We ran r²SCAN+rVV10 on the reaction SiH2Cl2(g) → SiHCl2* + H* (dissociative adsorption) at the two atoms of one dimer (bare Ge and bare Ge) on clean Si(001)-2×1, with its top layer of Ge (2.36 nm² cell) and found that its r(Si-Ge), bond formed, in the product geometry is 2.37 Å and its r(H-Ge), bond formed, in the product geometry is 1.54 Å. We ran r²SCAN+rVV10 on the reaction SiH3Cl(g) → SiH2Cl* + H* (dissociative adsorption) at the two atoms of one dimer (bare Ge and bare Ge) on clean (001) surface of germanium with 2×1 periodicity (surface supercell of 2.56 nm²) and found that its r(Si-Ge), bond formed, in the product geometry is 2.37 Å and its r(H-Ge), bond formed, in the product geometry is 1.54 Å.